Calculated properties

amorphous HfO2 surface with an OH density of 6.7 nm⁻², reaction [C2H5S2]* + HfCl4 → Cl* + [C2H5S2]HfCl3 at a full inhibitor layer of 1,2-ethanedithiol (bound by ethanedithiol + OH* → C2H5S2* + H2O; 3.3 per nm²), supercell area 1.19 nm², p_gas = 10 Pa
functional: transition-state theory on r²SCAN+rVV10
remark: not checked against measurements; one patch of a glass that a learned potential made; the separated products may be too high; with estimated vibrations
Arrhenius-form activation energy for release of the gaseous product from the surface at 250 °C: 1.18 eV
log10 of the prefactor of desorption of the gaseous product in s⁻¹ at 250 °C: 20.2
decadic logarithm of the rate constant for release of the gaseous product from the surface in s⁻¹ at 250 °C: 8.8

disordered RuO2/Ru(0001) with 3.8 OH nm⁻², a stand-in for ruthenium's native oxide, isopropoxodimethylaluminium adsorbed, 1.57 nm² surface unit cell
functional: transition-state theory on optB88-vdW//r²SCAN+rVV10
remark: not checked against measurements; a lower, reacted state exists; its electronic state is in doubt; one patch of a glass that a learned potential made; the adsorbed molecule has a nearly broken bond; the reference surface relaxed to a lower form
Arrhenius activation energy for molecular desorption (250 °C): 2.78 eV
lg(k_des/s⁻¹), molecular desorption, T = 150 °C: -12.2
lg(k_des/s⁻¹), molecular desorption, T = 250 °C: -5.8
lg(k_des/s⁻¹), molecular desorption, T = 350 °C: -1.5
lg(k_des/s⁻¹), molecular desorption, T = 450 °C: 1.6

bare (100) face of TiN, MoCl5 adsorbed on a full inhibitor layer of p-toluidine (bound by toluidine → C7H8N* + ½ H2; 5.6 per nm²), 1.78 nm² surface unit cell
functional: r²SCAN+rVV10
remark: the adsorbed precursor is ionized, so this holds only at about one per cell
closest Mo···H contact, Mo of the molecule to H of an inhibitor: 2.70 Å
z-position of the precursor Mo relative to the top heavy atom of the undisturbed layer: 3.1 Å
sum of the Bader net atomic charges over the adsorbed molecule: -0.68 e

bare ruthenium(10-10), bis(ethylcyclopentadienyl)ruthenium adsorbed on a full inhibitor layer of aniline (bound by aniline → C6H6N* + ½ H2; 3.3 per nm²), 0.92 nm² surface unit cell
functional: transition-state theory on optB88-vdW//r²SCAN+rVV10
remark: not checked against measurements; crowded by its periodic images; its electronic state is in doubt; r2SCAN+rVV10's magnetism here may be an artefact; with estimated vibrations
Arrhenius activation energy for molecular desorption (250 °C): 1.16 eV
lg(k_des/s⁻¹), molecular desorption, T = 150 °C: 4.4
lg(k_des/s⁻¹), molecular desorption, T = 250 °C: 7.1
lg(k_des/s⁻¹), molecular desorption, T = 350 °C: 8.8

β-Si3N4(0001) with 6.0 OH and 6.0 NH per nm², reaction O-H* + Mo(PhEt)2 → O-Mo(PhEt)(PhEt·H)* (Mo(PhEt)2 = bis(ethylbenzene)molybdenum), 1.50 nm² cell
functional: HSE06-D3(BJ)//r²SCAN+rVV10
remark: r2SCAN+rVV10 missed its lab check on barriers; a lower path may exist; the slab has a lower form
reaction barrier from the adsorbed state: 1.64 eV
apparent activation energy relative to the separated reactants: 0.65 eV

amorphous SiO2 surface with an OH density of 4.1 nm⁻², reaction O-H* + Ru(EtCp)(NC4H4) → O-Ru(EtCp)* + pyrrole (Ru(EtCp)(NC4H4) = (ethylcyclopentadienyl)(pyrrolyl)ruthenium) at a full inhibitor layer of (dimethylamino)trimethylsilane (bound by SiMe3(NMe2) + H* → SiC3H9* + C2H7N; 2.8 per nm²), less one molecule per cell,, supercell area 1.45 nm², p_gas = 10 Pa
functional: transition-state theory on HSE06-D3(BJ)//r²SCAN+rVV10
remark: not checked against measurements; from a constrained structure, not a true saddle; one patch of a glass that a learned potential made; the slab has a lower form; the top may be a constrained point on the way into the layer; with estimated vibrations
log10 of the net rate per site in s⁻¹ at 150 °C, ignoring competing reactions: -9.2
log10 of the net rate per site in s⁻¹ at 250 °C, ignoring competing reactions: -7.5
log10 of the net rate per site in s⁻¹ at 350 °C, ignoring competing reactions: -6.6

bare Cu(111), bis(ethylcyclopentadienyl)ruthenium adsorbed on a full inhibitor layer of imidazole (bound by imidazole → C3H3N2* + ½ H2; 6.1 per nm²), less one molecule per cell,, 1.48 nm² cell, gas at 10 Pa
functional: transition-state theory on optB88-vdW//r²SCAN+rVV10
remark: not checked against measurements; with estimated vibrations
base-10 logarithm of the equilibrium fractional coverage of the intact adsorbate at 250 °C, without reactions: -6.8

a-MoO3 with 4.1 OH/nm² (Mo native oxide model), reaction C4H9S* + H2 → BuSH + H* at a full inhibitor layer of butanethiol (bound by BuSH + OH* → C4H9S* + H2O; 4.1 per nm²), 1.46 nm² surface unit cell
functional: rev-vdW-DF2//r²SCAN+rVV10
remark: r2SCAN+rVV10 missed its lab check on layers' densities and losses; a lower path may exist; one patch of a glass that a learned potential made
reaction barrier from the adsorbed state: 1.42 eV
apparent activation energy relative to the separated reactants: 1.35 eV

O-precovered W(110) (θ = 0.5 ML, threefold hollows, 2×1 structure), reaction HfCl4 → HfCl3* + Cl* at a full inhibitor layer of aniline (bound by aniline → C6H6N* + ½ H2; 3.5 per nm²), supercell area 1.70 nm², p_gas = 10 Pa
functional: transition-state theory on r²SCAN+rVV10
remark: not checked against measurements; the top may be a constrained point on the way into the layer; with estimated vibrations
log10 of the frequency factor for reaction of the adsorbed molecule in s⁻¹ at 250 °C: 12.4
decadic logarithm of the rate coefficient in s⁻¹ for reaction out of the adsorbed state at 250 °C: -1.2

Si(100)-(2×1), with one OH and one H on each dimer, and every OH on the same side of the row, reaction O-H* + MoCl5 → O-MoCl4* + HCl, 1.18 nm² cell
functional: HSE06-D3(BJ)//r²SCAN+rVV10
remark: not checked against measurements; other bonds change too
ΔEr for forming the adsorbed products from the non-interacting reactants: -1.21 eV
overall reaction energy, separated reactants to separated products: -0.88 eV
desorption energy of the gaseous by-product: 0.33 eV

hydroxylated (0001) surface of hexagonal La2O3 with 10.0 OH groups per nm², reaction [C6H6N]* + HfCl4 → Cl* + [C6H6N]HfCl3 at a full inhibitor layer of aniline (bound by aniline + OH* → C6H6N* + H2O; 3.3 per nm²), less one molecule per cell,, supercell area 1.20 nm², p_gas = 10 Pa
functional: transition-state theory on optB88-vdW//r²SCAN+rVV10
remark: not checked against measurements; from a constrained structure, not a true saddle; in the adsorbed product the ligand only bridges to the surface; the constraint may raise the top; the products lie above the transition state; the slab has a lower form; the surface has many forms, and lower ones may exist; with estimated vibrations
log10 of the net rate per site in s⁻¹ at 150 °C, ignoring competing reactions: 3.9
log10 of the net rate per site in s⁻¹ at 250 °C, ignoring competing reactions: 4.1
log10 of the net rate per site in s⁻¹ at 350 °C, ignoring competing reactions: 4.1

NiSi(010) (bare, space group Pnma, shortest axis b), MoO2Cl2 adsorbed on a full inhibitor layer of aniline (bound by aniline → C6H6N* + H*; 2.7 per nm²), 1.13 nm² surface unit cell
functional: r²SCAN+rVV10
remark: not checked against measurements; the slab has a lower form
ΔE_ads for the molecularly adsorbed state (negative = stable): -3.10 eV